phonons alone in r2SCAN, at 300 K run on Rh8Zn5B4 in Cmmm finished: electron λ_mfp (300 K, r2SCAN, any SOC correction applied) = 14.8 nm, phonon contribution to the electrical resistivity at room temperature at the r2SCAN level, with any spin-orbit coupling (SOC) correction included = 14.02 μΩ cm
the Boltzmann equation for a metal (on r2SCAN's electron-phonon coupling, with PBEsol's spin-orbit correction) run on GaHf3N2 in P63/mmc finished: electron λ_mfp (300 K, r2SCAN, any SOC correction applied) = 3.7 nm, resistivity due to electron-phonon scattering at room temperature = 60.66 μΩ cm, ρ(300 K) for 8 nm × 8 nm wire (r2SCAN, SOC-corrected where applicable) = 75.7 μΩ cm, Drude relaxation time at room temperature (r2SCAN, with any spin-orbit correction) = 8.9 fs, resistivity along the most resistive direction divided by that along the least resistive (r²SCAN, any spin-orbit correction included) = 1.10, lowest principal value of ρ_e-ph at room temperature from r2SCAN with any correction for spin-orbit interaction = 58.80 μΩ cm
phonons alone in r2SCAN, at 300 K run on V2RhC in P63/mmc finished: electron λ_mfp (300 K, r2SCAN, any SOC correction applied) = 4.7 nm, resistivity due to electron-phonon scattering at room temperature = 23.42 μΩ cm
phonons alone in r2SCAN, at 300 K run on NbCuGe in P4/nmm finished: electron λ_mfp (300 K, r2SCAN, any SOC correction applied) = 14.8 nm, phonon contribution to the electrical resistivity at room temperature at the r2SCAN level, with any spin-orbit coupling (SOC) correction included = 28.34 μΩ cm
the Boltzmann equation for a metal (on r2SCAN's electron-phonon coupling, with PBEsol's spin-orbit correction) run on HfNbC2 in R-3m finished: electron λ_mfp (300 K, r2SCAN, any SOC correction applied) = 5.1 nm, phonon contribution to the electrical resistivity at room temperature at the r2SCAN level, with any spin-orbit coupling (SOC) correction included = 21.56 μΩ cm, ρ(300 K) for 8 nm × 8 nm wire (r2SCAN, SOC-corrected where applicable) = 34.6 μΩ cm, Drude scattering time τ at room temperature = 6.67 fs, resistivity along the most resistive direction divided by that along the least resistive (r²SCAN, any spin-orbit correction included) = 1.14, lowest principal value of ρ_e-ph at room temperature from r2SCAN with any correction for spin-orbit interaction = 19.77 μΩ cm
the Boltzmann equation for a metal (on r2SCAN's electron-phonon coupling, with PBEsol's spin-orbit correction) run on Ir2NbAl in P4/mmm finished: electron λ_mfp (300 K, r2SCAN, any SOC correction applied) = 13.5 nm, phonon contribution to the electrical resistivity at room temperature at the r2SCAN level, with any spin-orbit coupling (SOC) correction included = 10.93 μΩ cm, ρ(300 K) for 8 nm × 8 nm wire (r2SCAN, SOC-corrected where applicable) = 19.4 μΩ cm, Drude scattering time τ at room temperature = 10.91 fs, resistivity along the most resistive direction divided by that along the least resistive (r²SCAN, any spin-orbit correction included) = 1.21, lowest principal value of ρ_e-ph at room temperature from r2SCAN with any correction for spin-orbit interaction = 9.65 μΩ cm
phonons alone in r2SCAN, at 300 K run on Li3Cu2Zn4 in P-3m1 finished: electron λ_mfp (300 K, r2SCAN, any SOC correction applied) = 13.4 nm, phonon contribution to the electrical resistivity at room temperature at the r2SCAN level, with any spin-orbit coupling (SOC) correction included = 7.12 μΩ cm
phonons alone in r2SCAN, at 300 K run on CaCu5-type YCu5 in P6/mmm finished: electron λ_mfp (300 K, r2SCAN, any SOC correction applied) = 11.7 nm, phonon contribution to the electrical resistivity at room temperature at the r2SCAN level, with any spin-orbit coupling (SOC) correction included = 8.58 μΩ cm
phonons alone in r2SCAN, at 300 K run on ScTiN2 in R-3m finished: electron λ_mfp (300 K, r2SCAN, any SOC correction applied) = 6.8 nm, phonon contribution to the electrical resistivity at room temperature at the r2SCAN level, with any spin-orbit coupling (SOC) correction included = 15.26 μΩ cm
phonons alone in r2SCAN, at 300 K run on Sc5Si3 in P63/mcm finished: electron λ_mfp (300 K, r2SCAN, any SOC correction applied) = 3.6 nm, resistivity due to electron-phonon scattering at room temperature = 94.84 μΩ cm; vs measured: resistivity 143 μΩ cm (293 K)
phonons alone in r2SCAN, at 300 K run on TiNbTc2 in Fm-3m finished: electron λ_mfp (300 K, r2SCAN, any SOC correction applied) = 8.9 nm, phonon contribution to the electrical resistivity at room temperature at the r2SCAN level, with any spin-orbit coupling (SOC) correction included = 10.10 μΩ cm
phonons alone in r2SCAN, at 300 K run on ZrTi5C6 in C2/m finished: electron λ_mfp (300 K, r2SCAN, any SOC correction applied) = 19.3 nm, phonon contribution to the electrical resistivity at room temperature at the r2SCAN level, with any spin-orbit coupling (SOC) correction included = 14.90 μΩ cm
the Boltzmann equation for a metal (on r2SCAN's electron-phonon coupling, with PBEsol's spin-orbit correction) run on Li5Sn2 in R-3m finished: electron λ_mfp (300 K, r2SCAN, any SOC correction applied) = 14.6 nm, phonon contribution to the electrical resistivity at room temperature at the r2SCAN level, with any spin-orbit coupling (SOC) correction included = 17.83 μΩ cm, ρ(300 K) for 8 nm × 8 nm wire (r2SCAN, SOC-corrected where applicable) = 45.3 μΩ cm, Drude scattering time τ at room temperature = 15.8 fs, resistivity along the most resistive direction divided by that along the least resistive (r²SCAN, any spin-orbit correction included) = 1.31, lowest principal value of ρ_e-ph at room temperature from r2SCAN with any correction for spin-orbit interaction = 16.42 μΩ cm
phonons alone in r2SCAN, at 300 K run on Pr3As2S in Immm finished: electron λ_mfp (300 K, r2SCAN, any SOC correction applied) = 11.4 nm, phonon contribution to the electrical resistivity at room temperature at the r2SCAN level, with any spin-orbit coupling (SOC) correction included = 21.31 μΩ cm
the Boltzmann equation for a metal (on r2SCAN's electron-phonon coupling, with PBEsol's spin-orbit correction) run on TaMo2C2 in R-3m finished: electron λ_mfp (300 K, r2SCAN, any SOC correction applied) = 3.5 nm, resistivity due to electron-phonon scattering at room temperature = 26.88 μΩ cm, ρ(300 K) for 8 nm × 8 nm wire (r2SCAN, SOC-corrected where applicable) = 30.3 μΩ cm, Drude relaxation time at room temperature (r2SCAN, with any spin-orbit correction) = 5.8 fs, resistivity along the most resistive direction divided by that along the least resistive (r²SCAN, any spin-orbit correction included) = 1.87, lowest principal value of ρ_e-ph at room temperature from r2SCAN with any correction for spin-orbit interaction = 22.72 μΩ cm
the Boltzmann equation for a metal (on r2SCAN's electron-phonon coupling, with PBEsol's spin-orbit correction) run on FeB-type HfSi finished: electron λ_mfp (300 K, r2SCAN, any SOC correction applied) = 18.2 nm, resistivity due to electron-phonon scattering at room temperature = 24.23 μΩ cm, ρ(300 K) for 8 nm × 8 nm wire (r2SCAN, SOC-corrected where applicable) = 63.6 μΩ cm, Drude relaxation time at room temperature (r2SCAN, with any spin-orbit correction) = 35.0 fs, resistivity along the most resistive direction divided by that along the least resistive (r²SCAN, any spin-orbit correction included) = 1.28, lowest principal value of ρ_e-ph at room temperature from r2SCAN with any correction for spin-orbit interaction = 21.61 μΩ cm